- (11-20) Al$_2$WO$_6$ surface (P-31m, #162), 4.8 Å thin film: PBEsol theoretical smallest direct gap 3.014 eV